Computed values

formula  space group  functional  result
Pm2TbHoN4  P2/m  r²SCAN  electron band mass 0.16 mₑ
YTiTaO6  P-31c  r²SCAN  binding energy per atom relative to free atoms (SOC included) 7.15 eV/atom
Y2P  Pnma  r²SCAN  free-carrier plasma frequency 2.22 eV; Fermi velocity vF (rms) 2.93 ×10⁵ m/s; ρλ 30.0 ×10⁻¹⁶ Ω m²; ωp,min 2.16 eV; maximum plasma frequency 2.32 eV; resistivity scaling figure of merit ρλ for the best axis 26.3 ×10⁻¹⁶ Ω m²
La2RhAu3Al4  P-4m2  r²SCAN  Au–Al nearest-neighbor distance 2.53 Å; Rh–Al nearest-neighbor distance 2.53 Å; La–Au nearest-neighbor distance 3.35 Å